Sr5GeP2 (Pnma) was studied in r²SCAN, where its cell volume per atom equals 31.7 Å³ per atom.